Calculated properties

Crystal	Symmetry	Case	Functional	Remark	Result
orthorhombic GaPd2Sb(100) surface	Pmn2_1, no. 31	3.7 Å film	revPBE	-	electronic DOS in a window of about ±0.2 eV centered on the Fermi energy 0.476 states/eV per atom
monoclinic Al6TaTi(010) surface	C2/m, no. 12	5.7 Å film	DFT-PBEsol	-	electronic DOS in a window of about ±0.2 eV centered on the Fermi energy 0.734 states/eV per atom
cubic MoSi(001) surface	P2_13, no. 198	4.8 Å film	DFT-r2SCAN	-	electronic DOS in a window of about ±0.2 eV centered on the Fermi energy 0.614 states/eV per atom
face-centered cubic Pd(111) surface	-	17.9 Å film	PW91	-	electronic DOS in a window of about ±0.2 eV centered on the Fermi energy 2.114 states/eV per atom
Hf3SnSe8	P-3m1	sheet, 1 layer	r²SCAN+rVV10	-	electronic DOS in a window of about ±0.2 eV centered on the Fermi energy 0.076 states/eV per atom
CsCl-type CdAg(110) surface	-	9.4 Å film	r²SCAN+D3(BJ)	-	electronic DOS in a window of about ±0.2 eV centered on the Fermi energy 0.311 states/eV per atom
rhombohedral TaZrC2(10-10) surface	R-3m, no. 166	5.6 Å film	DFT-PBE	-	electronic DOS in a window of about ±0.2 eV centered on the Fermi energy 0.561 states/eV per atom
monoclinic WNb3Ta2C6(100) surface	C2/m, no. 12	9.4 Å film	DFT-PBE	-	electronic DOS in a window of about ±0.2 eV centered on the Fermi energy 0.387 states/eV per atom
orthorhombic TaTiSi4(010) surface	Amm2, no. 38	3.5 Å film	DFT-r2SCAN	-	electronic DOS in a window of about ±0.2 eV centered on the Fermi energy 0.733 states/eV per atom
orthorhombic Pt2Ir(001) surface	Immm, no. 71	16.7 Å film	DFT-PBE	-	electronic DOS in a window of about ±0.2 eV centered on the Fermi energy 1.786 states/eV per atom
rhombohedral NiPd	R-3m, no. 166	-	DFT-PBE	-	electronic DOS in a window of about ±0.2 eV centered on the Fermi energy 1.548 states/eV per atom; average electron speed at the Fermi level 2.931 10⁵ m/s; electron spin polarization in an energy window around EF -76.29 %; largest local spin magnetic moment μ_spin 0.783 Bohr magnetons
Ni2AsBi	P-6m2	(11-20) surface, 3.8 Å film	DFT-PBEsol	-	electronic DOS in a window of about ±0.2 eV centered on the Fermi energy 0.606 states/eV per atom
orthorhombic PdNbSi(001) surface	Pnma, no. 62	14.8 Å film	DFT-PBEsol	-	electronic DOS in a window of about ±0.2 eV centered on the Fermi energy 0.669 states/eV per atom
rhombohedral ordered Zr0.5Ti0.5C(11-20) surface	R-3m, no. 166	9.6 Å film	DFT-r2SCAN	-	electronic DOS in a window of about ±0.2 eV centered on the Fermi energy 0.314 states/eV per atom
hexagonal Lu(11-20) surface	P6_3/mmc, no. 194	5.2 Å film	DFT-PBEsol	-	electronic DOS in a window of about ±0.2 eV centered on the Fermi energy 1.834 states/eV per atom
orthorhombic RuWO4	Cmmm, no. 65	-	DFT-PBEsol	-	electronic DOS in a window of about ±0.2 eV centered on the Fermi energy 0.468 states/eV per atom
B2 AlRu(110) surface	-	8.4 Å film	DFT-PBE	-	electronic DOS in a window of about ±0.2 eV centered on the Fermi energy 0.842 states/eV per atom
hexagonal SnAlAu2(11-20) surface	P-6m2, no. 187	4.1 Å film	DFT-PBEsol	-	electronic DOS in a window of about ±0.2 eV centered on the Fermi energy 0.406 states/eV per atom
1T-PtSSe	-	atomically thin sheet, 4 layers	optB88-vdW	doubtful	electronic DOS in a window of about ±0.2 eV centered on the Fermi energy 0.145 states/eV per atom
hcp Hf	P63/mmc	(0001) surface, 22.7 Å film	DFT-PBEsol	-	electronic DOS in a window of about ±0.2 eV centered on the Fermi energy 1.020 states/eV per atom
trigonal YBr	P-3m1, no. 164	atomically thin sheet, 2 layers	r²SCAN+SOC	-	electronic DOS in a window of about ±0.2 eV centered on the Fermi energy 1.381 states/eV per atom
MoSiC2	P63mc	(10-10) surface, 10.7 Å film	DFT-PBEsol	-	electronic DOS in a window of about ±0.2 eV centered on the Fermi energy 0.385 states/eV per atom
TaVO4	Cmmm	(010) surface, 10.1 Å film	DFT-PBE	-	electronic DOS in a window of about ±0.2 eV centered on the Fermi energy 0.553 states/eV per atom; electron spin polarization in an energy window around EF 92.84 %; largest local spin magnetic moment μ_spin 1.766 Bohr magnetons
orthorhombic NiPtGe2	Pmc2_1, no. 26	-	DFT-PBE	-	electronic DOS in a window of about ±0.2 eV centered on the Fermi energy 0.266 states/eV per atom
orthorhombic NiPd2Co(110) surface	Pmm2, no. 25	4.3 Å film	RPBE	-	electronic DOS in a window of about ±0.2 eV centered on the Fermi energy 1.191 states/eV per atom; electron spin polarization in an energy window around EF -70.58 %; largest local spin magnetic moment μ_spin 2.013 Bohr magnetons
TiWSi4	F222	-	DFT-PBE	-	electronic DOS in a window of about ±0.2 eV centered on the Fermi energy 0.330 states/eV per atom
TaSiC2	R3m	(11-20) surface, 4.8 Å film	DFT-PBEsol	-	electronic DOS in a window of about ±0.2 eV centered on the Fermi energy 0.286 states/eV per atom
monoclinic ZnMg2Si2(001) surface	P2/c, no. 13	6.7 Å film	PBE+D4	doubtful	electronic DOS in a window of about ±0.2 eV centered on the Fermi energy 0.244 states/eV per atom
rhombohedral Ta2Zr3C5(100) surface	R-3m, no. 166	5.6 Å film	DFT-PBE	-	electronic DOS in a window of about ±0.2 eV centered on the Fermi energy 0.864 states/eV per atom
FeI2	P-3m1	sheet, 1 layer	rev-vdW-DF2	-	electronic DOS in a window of about ±0.2 eV centered on the Fermi energy 1.105 states/eV per atom; electron spin polarization in an energy window around EF -96.69 %; largest local spin magnetic moment μ_spin 3.362 Bohr magnetons
orthorhombic MoTi3N2(010) surface	Imm2, no. 44	6.2 Å film	DFT-r2SCAN	-	electronic DOS in a window of about ±0.2 eV centered on the Fermi energy 0.821 states/eV per atom
orthorhombic MoTa(100) surface	Cmmm, no. 65	9.6 Å film	DFT-r2SCAN	-	electronic DOS in a window of about ±0.2 eV centered on the Fermi energy 1.129 states/eV per atom